First-principles data

Compound & Symmetry & Theory & E$_f$ [eV atom⁻¹] \\
\hline
trigonal MgZn$_2$Te$_2$Se & P3m1 & r2SCAN & -0.85 \\
tetragonal MnGeO$_4$ & P4/m & r2SCAN & -1.87 \\